{"compound": "Os", "space_group": "P6_3/mmc", "system": "freestanding (0001) thin film (t = 0.65 nm), 3 atomic layers thick, top surface covered by an ordered oxygen overlayer at 7.7 atoms nm⁻²", "method": "r²SCAN", "relaxed interlayer spacing (layers 1 and 2 from the top) [Å]": 2.128, "relaxed interlayer spacing (layers 2 and 3 from the top) [Å]": 2.090}
{"compound": "ZrN", "space_group": "Fm-3m", "system": "free-standing 2.29 nm thick (100) film, 10 atomic layers", "method": "r²SCAN", "relaxed interlayer spacing (layers 1 and 2 from the top) [Å]": 2.263, "relaxed interlayer spacing (layers 2 and 3 from the top) [Å]": 2.296, "relaxed interlayer spacing (layers 3 and 4 from the top) [Å]": 2.291}
{"compound": "WSi2", "space_group": "I4/mmm", "system": "freestanding (110) thin film (t = 1.14 nm), 5 atomic layers thick, top surface covered by an ordered fluorine overlayer at 5.6 atoms nm⁻²", "method": "r²SCAN", "remark": "magnetic here, unlike the bulk, perhaps spuriously", "relaxed interlayer spacing (layers 1 and 2 from the top) [Å]": 2.264, "relaxed interlayer spacing (layers 2 and 3 from the top) [Å]": 2.282, "relaxed interlayer spacing (layers 3 and 4 from the top) [Å]": 2.273}
{"compound": "Al3Ru2", "space_group": "I4/mmm", "system": "freestanding (101) thin film (t = 0.66 nm), 11-layer slab, Al-terminated on both sides, outermost Al–Al interlayer spacing 0.58 Å before relaxation", "method": "r²SCAN", "relaxed interlayer spacing (layers 1 and 2 from the top) [Å]": 0.338, "relaxed interlayer spacing (layers 2 and 3 from the top) [Å]": 0.622, "relaxed interlayer spacing (layers 3 and 4 from the top) [Å]": 0.427}
{"compound": "NbP", "space_group": "I4_1md", "system": "freestanding (112) thin film (t = 0.66 nm), thickness: 6 atomic layers, termination: asymmetric (Nb on top), adsorbate: O (ordered, top side only), coverage: 3.4 atoms/nm²", "method": "r²SCAN", "relaxed interlayer spacing (layers 1 and 2 from the top) [Å]": 0.325, "relaxed interlayer spacing (layers 2 and 3 from the top) [Å]": 1.879, "relaxed interlayer spacing (layers 3 and 4 from the top) [Å]": 0.346}
{"compound": "Pd2Al3", "space_group": "P-3m1", "system": "free-standing 1.17 nm thick (10-10) film, 10 atomic layers, both faces Al-terminated", "method": "r²SCAN", "relaxed interlayer spacing (layers 1 and 2 from the top) [Å]": 1.167, "relaxed interlayer spacing (layers 2 and 3 from the top) [Å]": 1.220, "relaxed interlayer spacing (layers 3 and 4 from the top) [Å]": 1.156}
{"compound": "AlMo3", "space_group": "Pm-3n", "system": "freestanding (110) thin film (t = 0.61 nm), 7 atomic planes, both surfaces ending in Mo 0.87 Å above the adjacent Al plane as cut", "method": "r²SCAN", "remark": "magnetic here, unlike the bulk, perhaps spuriously", "relaxed interlayer spacing (layers 1 and 2 from the top) [Å]": 0.551, "relaxed interlayer spacing (layers 2 and 3 from the top) [Å]": 1.061, "relaxed interlayer spacing (layers 3 and 4 from the top) [Å]": 0.802}
{"compound": "Nb", "space_group": "Im-3m", "system": "freestanding (110) thin film (t = 0.7 nm), 3 atomic layers thick, top surface covered by an ordered hydrogen overlayer at 6.4 atoms nm⁻²", "method": "r²SCAN", "relaxed interlayer spacing (layers 1 and 2 from the top) [Å]": 2.323, "relaxed interlayer spacing (layers 2 and 3 from the top) [Å]": 2.270}